Calculated properties

Crystal  Symmetry  System  Functional  Remark  Result
Nb₄Ta₂C₃N₃  P3̄m1  sulfur-for-nitrogen substitution (S_N) (next to 6 Ta), 1 in 12  r²SCAN  -  DOS within ~0.4 eV of EF 0.308 states/eV per atom
hcp Cd  P6₃/mmc  neutral lattice vacancy (V_Cd), 36-atom cell  GGA-PBEsol  doubtful: it relaxed to a cell whose proportions differ from the given one's by over 8%  DOS within ~0.4 eV of EF 0.344 states/eV per atom
Ta3V3Pt2  R32  -  GGA-PBEsol  -  DOS within ~0.4 eV of EF 1.168 states/eV per atom; mixing enthalpy with respect to Pm3̄n V₃Pt and Pm3̄n Ta₃Pt 14.75 meV per atom
Pt₃CaSi  I4mm  neutral oxygen interstitial defect (Oᵢ), 25-atom cell  GGA-PBEsol  -  DOS within ~0.4 eV of EF 0.278 states/eV per atom
Al₂Ni₂TaGe  I4/mmm  -  HSE  -  DOS within ~0.4 eV of EF 0.205 states/eV per atom
L10 PtNi  P4/mmm  palladium-for-nickel substitution (Pd_Ni), 1 in 16  r²SCAN  -  DOS within ~0.4 eV of EF 1.040 states/eV per atom; spin polarization near the Fermi level -56.98 %; M_tot per cell 20.19 μB; maximum atom-resolved spin moment 0.992 μB
In₄Zn₃La₂Mg  C222  cadmium-for-indium substitution (Cd_In) (site 2 of 3), 1 in 12  LDA  -  DOS within ~0.4 eV of EF 0.355 states/eV per atom
GaAu₂Y₃  P4/mmm  calcium-for-yttrium substitution (Ca_Y) (next to 4 Au and 4 Ga), 1 in 12  LDA  -  DOS within ~0.4 eV of EF 0.656 states/eV per atom
Bi₂Ga₃SbSe₆Te₃  P31m  -  rev-vdW-DF2  -  DOS within ~0.4 eV of EF 0.160 states/eV per atom
Hf₃Sc₂YN₆  C2/m  -  r2SCAN-L  -  DOS within ~0.4 eV of EF 0.217 states/eV per atom
InMgZnNb₃  I4/mmm  -  r²SCAN  -  DOS within ~0.4 eV of EF 0.445 states/eV per atom; mixing enthalpy with respect to P4/mmm Nb₃ZnIn₂ and P4/mmm Nb₃ZnMg₂ -79.65 meV per atom
C15 ScIr2  Fd-3m  neutral Ir vacancy, 24-atom cell  TPSS  -  DOS within ~0.4 eV of EF 0.806 states/eV per atom
Ru₇Mo₃Nb₄  P2/m  tantalum-for-molybdenum substitution (Ta_Mo) (8-fold site), 1 in 6  GGA-PBEsol  -  DOS within ~0.4 eV of EF 0.696 states/eV per atom
Ir₂Si  Pnma  -  HISS  -  DOS within ~0.4 eV of EF 0.280 states/eV per atom
MnScLi₂S₄  P2/m  -  AM05  -  DOS within ~0.4 eV of EF 0.234 states/eV per atom; spin polarization near the Fermi level 83.13 %; maximum atom-resolved spin moment 3.671 μB
Sn₂Zn₃CuPt  P6₃/mmc  lead-for-tin substitution (Pb_Sn), 1 in 12  r²SCAN  -  DOS within ~0.4 eV of EF 0.252 states/eV per atom